Simulation summary

[r²SCAN+U shifted to the HSE06 gap] BaV13O18 (#2): long-wavelength refractive index = 2.79, optical permittivity ε_opt = 7.76, refractive index n (λ = 589 nm) = 2.08, long-wavelength refractive-index anisotropy = 0.886, birefringence at 589 nm = 0.050, E_onset (direct absorption, α = 1/μm) = 1.45 eV
[r²SCAN+U] RbCuCrF6 (C2): mean Bader charge on rubidium atoms = 0.94 e, mean Bader charge on copper atoms = 1.48 e, mean Bader charge on chromium atoms = 2.07 e, mean Bader charge on fluorine atoms = -0.75 e
[r2SCAN meta-GGA] Nb6GaSb (#200): EFG Vzz (Nb) = 7.12 ×10²¹ V/m², EFG asymmetry parameter η at the Nb site = 0.36, absolute value of eQV_zz/h at the niobium nucleus = 55.1 MHz, maximum niobium nuclear quadrupole resonance (NQR) frequency = 9.08 MHz, EFG Vzz (Ga) = 0.00 ×10²¹ V/m², EFG Vzz (Sb) = 0.00 ×10²¹ V/m²
[r2SCAN meta-GGA] LaTiSbO6 (#33): formation energy = -2.9 eV atom⁻¹